First-principles data

Formula & System & Functional & Remark & Result \\
\hline
reaction Al(CH3)2(Cp)* → Al(CH3)(Cp)* + CH3* on Al/Ir-terminated IrAl(110) & - & rev-vdW-DF2 & this method puts whole depositions too far uphill & surface reaction energy ΔE, each adsorbate in its own cell -0.27 eV \\
elementary step Ir(cyclo[CCHCHCHCH])(COD)* → Ir(COD)* + cyclo[CCHCHCHCH]* over Ir(211) & cod: 1,5-cyclooctadiene & r2SCAN+rVV10//rev-vdW-DF2 & this method puts whole depositions too far uphill & surface reaction energy ΔE, each adsorbate in its own cell -0.49 eV \\
O-transfer step from adsorbed CCHCHCCHC(C)O to the Rh(211) surface, CCHCHCCHC(C)O* → CCHCHCCHCC* + O* & - & rev-vdW-DF2 & not checked against measurements & surface reaction energy ΔE, each adsorbate in its own cell -0.24 eV \\
clean W(110) surface & reaction HfCl4 → HfCl3* + Cl* at a full inhibitor layer of hexafluoroacetylacetone (enol) (bound by Hhfac → C5HO2F6* + ½ H2; 2.0 per nm²), 1.48 nm² of surface per supercell & r2SCAN+rVV10 & not checked against measurements & energy change of reaction from isolated reactants to adsorbed products -1.69 eV \\
cleavage of fluorine from surface-bound MoF₅, with MoF₄ and F both staying adsorbed, on Mo₅Si₃(110) terminated by silicon & - & rev-vdW-DF2 & this method puts whole depositions too far uphill & surface reaction energy ΔE, each adsorbate in its own cell -0.16 eV \\
fluorinated monoclinic HfO2(001), with 7.6 bridging F per nm² & etch step HF(g) → F (on 1 Hf) + H (on 1 O) (HF splitting its H-F bond, starting over Hf and O), periodic surface cell, 1.06 nm² in area & ωB97M-V//r2SCAN+rVV10 & not checked against measurements; the surface is metastable, as it has a lower form & reaction energy from the separated reactants to the product -1.66 eV \\
the reaction CoH* + H* → Co* + H2* on Al/Co-terminated CoAl(110) & - & r2SCAN+rVV10//rev-vdW-DF2 & this method puts whole depositions too far uphill; the energy of spin polarization is rev-vdW-DF2's; the program warned about an electronic state; the slab's lower magnetic state isn't used & surface reaction energy ΔE, each adsorbate in its own cell 1.32 eV \\
reaction HI* + Cl* → HCl* + I* on Ru(0001) & - & rev-vdW-DF2 & not checked against measurements & surface reaction energy ΔE, each adsorbate in its own cell -0.41 eV \\
reaction (Cp)* → cyclo[CCHCHCHCH]* + H* on Si-terminated tetragonal MoSi2(112) & - & RPBE//rev-vdW-DF2 & not checked against measurements; the surface itself rearranges & surface reaction energy ΔE, each adsorbate in its own cell 0.04 eV \\
the reaction CH3NH* → CH3* + NH* on Cu(111) & - & r2SCAN+rVV10//rev-vdW-DF2 & not checked against measurements & surface reaction energy ΔE, each adsorbate in its own cell 0.24 eV \\
the reaction C6H6* → cyclo[CCHCHCHCHCH]* + H* on Mo(110) & - & RPBE//rev-vdW-DF2 & not checked against measurements & surface reaction energy ΔE, each adsorbate in its own cell 0.23 eV \\
the reaction TaBr5* + H* → TaBr4* + HBr* on Si-terminated TaSi2(10-12) & - & rev-vdW-DF2 & this method puts whole depositions too far uphill & surface reaction energy ΔE, each adsorbate in its own cell 0.73 eV \\